Calculated properties

Compound	Case	Theory	Remark	Result
amorphous MoO3 with 4.1 OH per nm² (a model of molybdenum's native oxide)	reaction Mo(NMe2)4 → Mo(NMe2)3* + NMe2* (with one of the surface's O pulled off it and onto the Mo; Mo(NMe2)4 = tetrakis(dimethylamido)molybdenum), 1.46 nm² cell, gas at 10 Pa	transition-state theory on optB88-vdW//r2SCAN+rVV10	r2SCAN+rVV10 missed its lab check on sticking probabilities; from a constrained structure, not a true saddle; its electronic state is in doubt; one patch of a glass that a learned potential made; with estimated vibrations	log k (base 10, k in s⁻¹) for the surface reaction from the adsorbed state at 250 °C -6.4
additional copper atom in the amorphous ZnSnO3 matrix	midgap Fermi level	HSE06 on r2SCAN geometries	not checked against measurements; a learned potential made the glass	stable charge state q 2 e
[Fe(NH2OH)2(H2O)4]3+ cation in aqueous media	octahedral, sextet, ligand bound by 2 O on N, protonated at amine N ×2; ligand, in any protonation state: hydroxylamine	B3LYP-D4/C-PCM with no outer waters	-	highest harmonic frequency 3808 cm-1
non-crystalline HfO2 with 6.7 surface OH groups per square nanometer	reaction O-H* + MoCl5 → O-MoCl4* + HCl at a full inhibitor layer of (dimethylamino)trimethylsilane (bound by SiMe3(NMe2) + H* → SiC3H9* + C2H7N; 2.5 per nm²), A = 1.19 nm² per cell	rev-vdW-DF2//r2SCAN+rVV10	not checked against measurements; a product has no bond to the surface, and might desorb; a surface atom is drawn up, over an unknown barrier; one patch of a glass that a learned potential made; the separated products may be too high	E(separated products) − E(separated reactants) -0.88 eV
Pca2₁ ZrO2 with 3.12% Ba on cation sites, compensated by vacancies on 1.56% of O sites	(001) film, +2% biaxial strain, Zr31BaO63 SQS cell, single domain, axis 1 = long axis, axis 3 ∥ P (fluorite reference)	r2SCAN+rVV10	not checked against measurements	piezoelectric strain coefficient d33,f of a clamped thin film, normal to the film plane -6.75 pm/V
the gas-phase dissociation GaCl2(NC4H8) → GaCl(NC4H8) + Cl	ligand: pyrrolidino	r2SCAN-D4//ωB97X-D3(BJ)	not checked against measurements	0 K bond dissociation energy 4.30 eV
gaseous IrClBr3	name: tribromochloroiridium	ωB97M-V without VV10//ωB97X-D3(BJ)	a ground state's spin is unsure	μ_tot 0.35 D
amorphous indium gallium zinc oxide with an atomic ratio of In:Ga:Zn = 1:1:2	Zn atom (bonded to 4 O; to 5 O without the defect; 3.86 Å from the defect) at an O vacancy holding two H (charge +2; as one H on metal and a hydroxyl; the missing O was bonded to 2 In and 2 Zn; nearest metals In at 2.0 Å, Zn at 2.5 Å, In at 2.8 Å, Zn at 3.1 Å and Zn at 3.5 Å)	LAK on r2SCAN geometries	such values missed their lab check; a learned potential made the glass; the sign means little, as η is near 1	⁶⁷Zn quadrupolar coupling constant C_Q 15.1 MHz